Relaxed structures from a DFT study of interstitial H at the As core of the Frank partial of vacancy type in GaAs (F-43m)

They can include metastable forms and reference structures, such as a clean host or a free molecule. Learned potentials proposed many of the starting structures, and made any amorphous part.

The defect in the dipole's cell (As308Ga308H, charge +3), relaxed in r2SCAN:
617
Lattice="21.3215 -21.2769 -1.8854 20.0624 21.2769 1.9412 0 0 16.0337" pbc="T T T"
Ga 23.975 -14.345 0.046
As 24.001 -11.881 0.043
Ga 26.33 -11.065 0.004
As 30.831 -11.149 0
As 26.303 -8.599 0.028
Ga 28.532 -7.594 0.012
As 33.063 -7.385 0.044
Ga 7.855 -6.675 0.044
As 28.491 -5.186 0.029
Ga 24.006 -4.553 0.041
As 7.891 -4.21 0.035
Ga 30.54 -3.869 0.041
Ga 10.257 -3.69 -0.037
Ga 3.344 -2.983 0.035
As 24.099 -2.116 0.04
Ga 29.52 -1.676 0.041
Ga 26.355 -1.212 0.021
As 37.717 -0.339 0.049
As 19.118 -18.336 0.092
Ga 21.506 -17.578 0.093
As 21.611 -15.116 0.068
Ga 16.961 -14.103 0.077
As 17.012 -11.637 0.071
Ga 19.361 -10.954 0.065
Ga 12.438 -10.419 0.079
As 19.383 -8.502 0.063
As 12.447 -7.964 0.09
Ga 21.709 -7.763 0.051
Ga 14.817 -7.403 0.061
Ga 35.279 -6.217 0.057
As 21.704 -5.315 0.053
As 14.842 -4.966 0.06
Ga 17.191 -4.335 0.067
As 35.279 -3.7 0.053
Ga 37.644 -2.831 0.057
As 17.239 -1.912 0.087
Ga 19.558 -1.171 0.067
Ga 12.609 -0.735 0.08
As 3.484 -0.502 0.052
Ga 10.874 3.345 0.357
As 12.64 1.617 0.904
Ga 9.443 7.674 1.818
As 7.41 6.159 1.933
As 14.077 7.719 1.9
Ga 11.683 11.4 1.928
Ga 27.483 -14.301 2.026
As 27.494 -11.794 2.04
Ga 29.681 -10.579 2.036
As 29.752 -8.118 2.045
Ga 25.158 -7.786 2.036
As 25.143 -5.329 2.044
Ga 27.39 -4.378 2.032
As 31.875 -4.221 2.047
As 4.485 -3.868 2.037
As 27.714 -1.946 2.036
Ga 22.992 -1.249 2.048
As 34.075 -0.285 2.041
Ga 4.796 0.292 2.027
Ga 31.884 1 2.03
As 22.979 1.179 2.041
Ga 25.287 1.956 2.027
Ga 18.507 2.111 2.05
As 4.977 2.798 2.013
As 32.162 3.481 2.02
Ga 7.386 3.56 2.038
Ga 34.551 4.034 2.024
As 25.294 4.363 2.017
As 18.491 4.539 2.023
Ga 27.645 4.921 2.016
Ga 20.796 5.309 2.013
As 34.663 6.519 2.013
As 27.726 7.355 2.002
As 20.837 7.745 1.991
Ga 30.11 7.853 2.006
Ga 23.155 8.476 1.993
Ga 16.336 8.615 1.968
As 30.128 10.31 1.999
As 23.182 10.916 1.981
As 16.318 11.057 1.953
Ga 25.524 11.586 1.987
Ga 18.623 11.88 1.968
As 25.553 14.029 1.977
As 18.638 14.333 1.956
Ga 20.976 15.102 1.967
As 21.037 17.559 1.959
As 22.689 -18.409 2.102
Ga 17.951 -17.485 2.094
As 25.14 -15.153 2.062
As 18.081 -15.008 2.08
Ga 20.446 -14.279 2.074
As 20.497 -11.816 2.067
As 13.556 -11.343 2.072
Ga 22.838 -11.056 2.051
Ga 15.912 -10.724 2.076
As 22.847 -8.596 2.054
As 15.926 -8.271 2.075
As 8.956 -7.586 2.056
Ga 18.277 -7.629 2.069
Ga 11.308 -6.989 2.065
Ga 31.879 -6.745 2.053
As 18.291 -5.188 2.073
As 11.316 -4.503 2.07
Ga 20.608 -4.459 2.06
Ga 13.721 -4.134 2.063
Ga 6.868 -3.228 2.052
Ga 34.062 -2.897 2.051
As 20.682 -2.02 2.062
As 13.692 -1.724 2.073
Ga 16.075 -1.073 2.068
As 7.131 -0.731 2.059
Ga 38.956 0.464 2.053
As 16.227 1.327 2.079
Ga 13.93 5.317 2.113
As 11.513 4.753 2.508
As 12.691 1.548 3.395
As 10.828 6.924 3.642
Ga 12.893 8.318 3.899
As 12.894 10.755 3.926
As 15.148 14.277 3.945
As 17.501 17.61 3.949
As 19.968 20.878 3.95
Ga 26.29 -11.054 4.049
As 12.45 -7.949 4.046
Ga 28.505 -7.571 4.044
As 33.073 -7.429 4.046
As 28.479 -5.171 4.046
Ga 3.344 -2.973 4.031
Ga 29.516 -1.678 4.023
Ga 26.351 -1.216 4.048
As 3.492 -0.488 4.006
Ga 1.159 0.395 3.998
As 30.542 0.502 4.038
Ga 35.369 0.531 4.038
As 26.395 1.163 4.041
Ga 21.844 2.023 4.042
Ga 15.027 2.161 4.007
As 35.628 3.057 4.032
Ga 3.756 3.647 3.996
As 28.737 4.117 4.039
As 21.892 4.456 4.025
Ga 31.129 4.476 4.037
Ga 24.205 5.193 4.033
Ga 17.413 5.373 4.038
As 31.218 6.933 4.016
Ga 33.588 7.473 4.021
As 24.267 7.621 3.998
As 17.435 7.802 3.986
Ga 26.612 8.265 3.985
Ga 19.736 8.596 3.998
As 26.642 10.698 3.985
As 19.75 11.04 3.978
Ga 29.019 11.232 4
Ga 15.14 11.803 3.954
Ga 22.076 11.792 3.984
As 22.113 14.244 3.974
Ga 24.465 14.942 3.985
Ga 17.47 15.143 3.957
Ga 19.87 18.402 3.958
As 19.117 -18.338 4.102
Ga 21.505 -17.583 4.106
As 21.598 -15.12 4.085
Ga 23.954 -14.348 4.073
Ga 16.965 -14.109 4.084
As 23.977 -11.884 4.066
As 17.017 -11.643 4.077
Ga 19.368 -10.956 4.076
Ga 12.446 -10.406 4.061
As 26.287 -8.591 4.05
As 19.386 -8.504 4.072
Ga 21.712 -7.767 4.063
Ga 14.816 -7.376 4.082
Ga 7.858 -6.665 4.064
Ga 35.279 -6.236 4.059
As 21.706 -5.318 4.064
As 14.831 -4.932 4.092
Ga 24.008 -4.559 4.052
Ga 17.184 -4.322 4.073
As 7.895 -4.196 4.074
Ga 30.538 -3.871 4.051
As 35.278 -3.713 4.05
Ga 37.641 -2.837 4.064
As 24.095 -2.12 4.056
As 17.232 -1.897 4.061
Ga 19.551 -1.16 4.051
Ga 12.673 -0.785 4.111
As 37.713 -0.343 4.054
As 19.538 1.272 4.082
As 8.536 2.589 4.066
As 15.135 4.555 4.062
Ga 10.258 -3.666 4.175
Ga 8.234 0.08 4.151
Ga 10.972 3.167 4.274
As 10.337 -1.242 4.81
Ga 28.616 1.825 4.796
Ga 9.544 7.349 5.784
As 9.602 9.902 5.84
As 7.353 6.14 5.903
As 13.983 7.556 5.935
Ga 11.684 11.343 5.929
As 27.507 -11.812 6.046
Ga 29.729 -10.666 5.987
As 29.774 -8.181 6.013
Ga 31.882 -6.767 6.046
As 31.88 -4.235 6.047
As 4.462 -3.863 6.042
As 27.728 -1.944 6.047
As 34.134 -0.318 6.049
Ga 4.658 0.326 6.032
Ga 31.941 0.88 6.039
As 22.93 1.17 6.045
Ga 25.211 1.919 6.032
As 4.946 2.809 6.003
As 32.161 3.416 6.029
Ga 7.355 3.594 6.029
Ga 34.538 4.025 6.035
As 25.327 4.348 6.023
Ga 27.666 5.054 6.02
Ga 20.797 5.299 6.035
As 34.664 6.51 6.027
As 27.714 7.453 6.009
As 20.851 7.739 5.998
Ga 30.115 7.872 6.013
Ga 16.247 8.542 5.979
Ga 23.166 8.481 6.001
As 30.136 10.325 6.007
As 23.189 10.919 5.99
As 16.282 11.001 5.963
Ga 25.535 11.572 5.996
Ga 18.594 11.855 5.976
As 25.56 14.022 5.991
As 18.625 14.315 5.965
Ga 20.967 15.095 5.973
As 21.036 17.556 5.964
As 22.695 -18.409 6.116
Ga 17.951 -17.483 6.103
As 25.148 -15.156 6.079
As 18.082 -15.006 6.094
Ga 20.447 -14.279 6.094
Ga 27.497 -14.317 6.05
As 20.498 -11.815 6.084
As 13.546 -11.322 6.078
Ga 22.838 -11.056 6.08
Ga 15.911 -10.735 6.079
As 22.846 -8.595 6.071
As 15.926 -8.286 6.075
Ga 25.157 -7.785 6.063
As 8.976 -7.592 6.063
Ga 18.273 -7.628 6.075
Ga 11.361 -7.107 6.076
As 25.142 -5.328 6.06
As 18.282 -5.188 6.077
As 11.405 -4.677 6.081
Ga 20.599 -4.46 6.065
Ga 27.388 -4.375 6.053
Ga 13.733 -4.002 6.093
Ga 6.826 -3.188 6.067
Ga 34.077 -2.921 6.055
As 20.647 -2.023 6.067
As 13.839 -1.546 6.125
Ga 22.963 -1.257 6.055
Ga 16.19 -1.016 6.079
As 6.914 -0.656 6.087
Ga 38.963 0.46 6.06
As 16.025 1.39 6.119
Ga 18.367 2.125 6.071
As 18.49 4.549 6.059
Ga 13.885 5.11 6.072
As 12.112 3.439 6.385
As 10.374 -1.204 7.34
Ga 28.615 1.827 7.269
As 10.702 6.879 7.833
Ga 12.821 8.237 7.935
As 12.874 10.701 7.937
Ga 28.544 -7.618 8.041
As 28.499 -5.204 8.04
As 7.911 -4.192 8.045
Ga 30.54 -3.872 8.046
Ga 10.27 -3.635 7.982
Ga 3.347 -2.967 8.046
Ga 29.517 -1.679 8.049
Ga 26.348 -1.21 8.039
Ga 8.326 0.187 7.96
Ga 1.159 0.397 8.035
As 30.539 0.502 8.039
As 26.393 1.168 8.028
As 19.546 1.269 8.047
Ga 21.849 2.021 8.05
As 8.585 2.806 8.038
As 35.629 3.054 8.039
Ga 3.767 3.645 8.008
As 28.735 4.124 8.008
As 21.9 4.455 8.041
Ga 31.129 4.477 8.016
Ga 24.21 5.192 8.013
As 31.218 6.935 8.016
Ga 33.584 7.488 8.024
As 24.268 7.621 8.01
As 17.437 7.797 7.981
Ga 26.612 8.263 8.029
Ga 19.736 8.594 7.99
As 26.642 10.696 8.011
As 19.749 11.038 7.98
Ga 29.017 11.23 8.01
Ga 15.114 11.785 7.958
Ga 22.075 11.792 7.989
As 22.108 14.244 7.98
As 15.14 14.267 7.953
Ga 24.458 14.945 7.987
Ga 17.464 15.14 7.965
As 17.502 17.609 7.956
Ga 19.875 18.405 7.966
As 19.993 20.881 7.957
As 19.119 -18.334 8.11
Ga 21.508 -17.577 8.115
As 21.617 -15.116 8.1
Ga 23.984 -14.347 8.101
Ga 16.963 -14.103 8.095
As 24.007 -11.883 8.083
As 17.013 -11.637 8.088
Ga 26.34 -11.071 8.085
Ga 19.362 -10.953 8.085
Ga 12.44 -10.416 8.093
As 26.308 -8.605 8.063
As 19.382 -8.5 8.081
As 12.448 -7.959 8.104
Ga 21.707 -7.761 8.073
Ga 14.817 -7.393 8.072
As 33.068 -7.418 8.053
Ga 7.864 -6.661 8.058
Ga 35.275 -6.233 8.069
As 21.699 -5.312 8.071
As 14.839 -4.955 8.068
Ga 24.002 -4.552 8.06
Ga 17.185 -4.318 8.082
As 35.279 -3.711 8.067
Ga 37.641 -2.837 8.072
As 24.092 -2.114 8.057
As 17.226 -1.894 8.104
Ga 19.547 -1.163 8.084
Ga 12.684 -0.593 8.107
As 3.492 -0.482 8.058
As 37.715 -0.343 8.066
Ga 35.371 0.53 8.06
Ga 10.7 4.37 8.138
As 15.107 4.542 8.108
Ga 17.383 5.369 8.073
Ga 14.932 2.139 8.231
As 12.578 1.739 8.894
Ga 9.448 7.575 9.794
As 7.373 6.155 9.947
As 14.073 7.692 9.947
As 9.541 10.036 9.928
Ga 11.689 11.357 9.939
Ga 27.393 -4.382 10.039
As 31.876 -4.215 10.049
As 4.497 -3.855 10.045
Ga 6.882 -3.198 10.044
As 27.716 -1.948 10.042
As 7.161 -0.688 10.026
Ga 4.806 0.297 10.036
Ga 31.884 1 10.045
Ga 25.284 1.957 10.043
As 4.968 2.799 10.025
As 32.163 3.48 10.036
Ga 7.365 3.578 10.022
Ga 34.552 4.034 10.04
As 25.293 4.364 10.035
Ga 27.645 4.921 10.032
Ga 20.8 5.31 10.047
As 34.664 6.518 10.029
As 27.727 7.355 10.019
As 20.841 7.747 10.004
Ga 30.111 7.853 10.022
Ga 23.159 8.48 10.008
Ga 16.326 8.613 9.975
As 30.13 10.309 10.015
As 23.187 10.921 9.996
As 16.307 11.051 9.967
Ga 25.529 11.593 10.002
Ga 18.616 11.878 9.979
As 25.561 14.039 9.992
As 18.637 14.332 9.972
Ga 20.977 15.105 9.982
As 21.04 17.564 9.975
As 22.697 -18.409 10.122
Ga 17.952 -17.484 10.112
As 25.188 -15.161 10.11
As 18.081 -15.007 10.1
Ga 20.446 -14.279 10.099
Ga 27.562 -14.33 10.09
As 20.497 -11.815 10.088
As 27.56 -11.816 10.095
As 13.554 -11.343 10.086
Ga 22.837 -11.055 10.08
Ga 15.91 -10.721 10.09
Ga 29.793 -10.633 10.148
As 22.849 -8.594 10.074
As 15.923 -8.267 10.088
As 29.778 -8.154 10.053
Ga 25.161 -7.784 10.063
As 8.959 -7.586 10.068
Ga 18.273 -7.623 10.084
Ga 11.309 -6.983 10.078
Ga 31.875 -6.742 10.054
As 25.144 -5.327 10.06
As 18.285 -5.182 10.086
As 11.321 -4.498 10.08
Ga 20.603 -4.454 10.077
Ga 13.728 -4.126 10.078
Ga 34.062 -2.894 10.061
As 20.675 -2.015 10.078
As 13.692 -1.729 10.082
Ga 22.986 -1.246 10.065
Ga 16.066 -1.062 10.102
As 34.076 -0.283 10.056
Ga 38.957 0.466 10.067
As 22.975 1.182 10.056
As 16.237 1.336 10.108
Ga 18.509 2.109 10.076
As 18.5 4.538 10.072
Ga 13.98 5.294 10.12
As 11.575 4.747 10.504
As 12.753 1.466 11.429
As 10.866 6.865 11.64
Ga 12.882 8.349 11.932
Ga 28.522 -7.572 12.043
Ga 3.344 -2.982 12.04
Ga 29.52 -1.678 12.036
As 3.489 -0.502 12.006
Ga 1.162 0.396 12.01
Ga 15.031 2.149 12.043
As 8.539 2.536 12.037
As 35.628 3.059 12.049
Ga 3.769 3.637 12.021
As 31.218 6.933 12.032
Ga 33.587 7.473 12.036
As 24.267 7.622 12.015
As 17.435 7.801 11.994
Ga 26.612 8.267 12.001
Ga 19.737 8.596 12.007
As 26.642 10.7 12.001
As 12.884 10.787 11.964
As 19.749 11.042 11.99
Ga 29.02 11.233 12.014
Ga 15.131 11.809 11.965
Ga 22.076 11.796 11.997
As 22.117 14.25 11.988
As 15.15 14.284 11.961
Ga 24.47 14.952 11.997
Ga 17.471 15.147 11.972
As 17.502 17.613 11.965
Ga 19.871 18.404 11.973
As 19.969 20.879 11.965
As 19.121 -18.335 12.12
Ga 21.511 -17.583 12.125
As 21.609 -15.121 12.104
Ga 23.971 -14.351 12.094
Ga 16.96 -14.107 12.1
As 23.99 -11.885 12.084
As 17.012 -11.641 12.092
Ga 26.314 -11.069 12.069
Ga 19.361 -10.954 12.09
Ga 12.444 -10.408 12.075
As 26.301 -8.599 12.066
As 19.383 -8.501 12.086
As 12.449 -7.954 12.058
Ga 21.709 -7.763 12.077
Ga 14.815 -7.382 12.099
As 33.083 -7.353 12.057
Ga 7.853 -6.669 12.072
Ga 35.29 -6.201 12.071
As 21.705 -5.314 12.077
As 28.483 -5.172 12.051
As 14.832 -4.942 12.106
Ga 24.008 -4.553 12.065
Ga 17.184 -4.326 12.093
As 7.89 -4.202 12.071
Ga 30.542 -3.872 12.057
As 35.284 -3.689 12.065
Ga 37.646 -2.824 12.079
As 24.098 -2.116 12.069
As 17.231 -1.902 12.084
Ga 19.55 -1.164 12.075
Ga 26.356 -1.217 12.061
Ga 12.676 -0.829 12.143
As 37.718 -0.335 12.07
As 30.544 0.502 12.054
Ga 35.371 0.534 12.053
As 26.397 1.162 12.055
As 19.546 1.268 12.104
Ga 21.85 2.022 12.064
As 28.738 4.118 12.055
As 15.09 4.546 12.129
As 21.897 4.455 12.053
Ga 31.13 4.476 12.052
Ga 24.21 5.194 12.055
Ga 17.382 5.37 12.075
Ga 10.256 -3.688 12.185
Ga 8.225 0.047 12.15
Ga 11.005 3.014 12.164
As 10.329 -1.271 12.824
Ga 28.617 1.826 12.812
Ga 9.939 6.208 13.838
Ga 29.798 -10.613 13.901
As 7.45 5.954 13.949
As 9.774 9.856 13.906
Ga 11.62 11.45 13.938
As 27.57 -11.82 14.039
As 29.774 -8.137 14.036
Ga 4.631 0.278 14.047
Ga 25.217 1.917 14.049
As 4.94 2.743 14.025
As 32.16 3.417 14.045
Ga 7.349 3.464 14.026
As 25.334 4.346 14.04
Ga 27.67 5.055 14.037
As 34.661 6.511 14.043
As 27.713 7.453 14.025
As 14.019 7.652 13.96
As 20.848 7.738 14.013
Ga 30.114 7.872 14.03
Ga 23.164 8.479 14.017
Ga 16.29 8.584 13.988
As 30.135 10.325 14.023
As 23.184 10.917 14.004
As 16.293 11.036 13.979
Ga 25.53 11.57 14.011
Ga 18.605 11.867 13.989
As 25.555 14.02 14.005
As 18.631 14.325 13.98
Ga 20.971 15.098 13.987
As 21.037 17.557 13.978
As 22.706 -18.409 14.134
Ga 17.949 -17.483 14.119
As 25.194 -15.161 14.081
As 18.077 -15.006 14.107
Ga 20.441 -14.278 14.102
Ga 27.574 -14.341 14.053
As 20.493 -11.814 14.094
As 13.543 -11.322 14.094
Ga 22.831 -11.052 14.083
Ga 15.908 -10.736 14.096
As 22.847 -8.592 14.081
As 15.925 -8.289 14.093
Ga 25.159 -7.778 14.064
As 8.969 -7.596 14.077
Ga 18.273 -7.633 14.092
Ga 11.357 -7.126 14.091
Ga 31.876 -6.735 14.061
As 25.144 -5.322 14.071
As 18.285 -5.194 14.093
As 11.403 -4.701 14.092
Ga 20.602 -4.464 14.083
Ga 27.393 -4.374 14.061
As 31.876 -4.207 14.068
Ga 13.735 -4.038 14.114
As 4.448 -3.881 14.057
Ga 6.812 -3.229 14.07
Ga 34.077 -2.909 14.073
As 20.655 -2.027 14.084
As 27.735 -1.944 14.06
As 13.839 -1.586 14.149
Ga 22.971 -1.259 14.072
Ga 16.19 -1.039 14.109
As 6.884 -0.714 14.072
As 34.136 -0.311 14.066
Ga 38.968 0.464 14.077
Ga 31.942 0.882 14.056
As 22.936 1.168 14.064
As 16.041 1.369 14.136
Ga 18.383 2.12 14.093
Ga 34.537 4.026 14.052
As 18.479 4.545 14.082
Ga 13.82 5.231 14.095
Ga 20.791 5.3 14.056
As 11.493 4.268 14.203
Ga 28.617 1.829 15.285
As 10.314 -1.264 15.351
As 10.79 7.338 15.843
Ga 12.942 8.518 15.929
As 12.914 10.909 15.939
Ga 8.225 0.05 16
As 26.398 1.167 16.046
Ga 3.784 3.637 16.022
As 28.737 4.125 16.026
Ga 31.13 4.478 16.034
Ga 24.215 5.191 16.027
As 31.217 6.936 16.034
Ga 33.582 7.488 16.041
As 24.265 7.619 16.026
As 17.434 7.799 15.999
Ga 26.61 8.261 16.046
Ga 19.737 8.589 16.009
As 26.637 10.693 16.027
As 19.744 11.034 15.997
Ga 29.012 11.228 16.026
Ga 22.07 11.785 16.006
Ga 15.168 11.865 15.983
As 22.101 14.236 15.996
As 15.164 14.326 15.97
Ga 24.449 14.932 16.003
Ga 17.485 15.168 15.983
As 17.513 17.63 15.973
Ga 19.885 18.413 15.982
As 19.999 20.887 15.973
Ga 1.16 0.396 16.055
As 30.54 0.505 16.055
Ga 35.372 0.532 16.079
As 19.554 1.261 16.066
Ga 21.856 2.018 16.068
As 8.507 2.567 16.09
As 35.628 3.056 16.056
As 21.905 4.451 16.053
As 15.014 4.561 16.107
Ga 17.336 5.371 16.071
Ga 14.988 2.17 16.221
H 11.452 6.087 16.41
